amorphous InGaZnO4 of low density (5.24 g/cm³), Ga atom (bonded to 4 O; 2.53 Å from the defect) at an O vacancy holding one H (charge -1; as H on metal; the missing O was bonded to 2 Ga and 1 Zn; nearest metals Ga at 1.4 Å, Ga at 1.4 Å, Zn at 1.9 Å, Ga at 3.8 Å and In at 3.8 Å) | r2SCAN meta-GGA (remark: such values missed their lab check; a learned potential made the glass; metals trap two of the electrons, and in HSE06 such forms are almost never as stable as charge +1) | ⁷¹Ga quadrupolar coupling constant C_Q: -15.5 MHz | electric-field-gradient (EFG) asymmetry η: 0.75